Computed values

Compound	Space group	System	Functional	Calculated minimum direct band gap [eV]
ScCu2GaO4	P-3m1	pressurized to 12 GPa	r²SCAN	2.413